Calculated properties

Within B2GP-PLYP-D3(BJ)//ωB97X-D3(BJ), O⁻ production by DEA to gas-phase TiOF₂ with TiF₂ as the neutral fragment (remark: not checked against measurements) is found to have a thermodynamic threshold (T = 0 K) of 5.56 eV.